First-principles data

r2SCAN+U predicts that Ni(VO)₂(PO₄)₂ in P2₁/c (temperature: 300 K) has a lattice heat conductivity of 6.0 W m-1 K-1, an isotopically pure κph of 6.0 W m-1 K-1, a phonon thermal conductivity for a grain size of 100 nm of 4.0 W m-1 K-1, a thermal diffusivity of the lattice of 2.5 mm²/s, a CV of 2.42 MJ/(m³ K) and a heat-capacity-weighted anharmonic linewidth (% of frequency) of 1.5.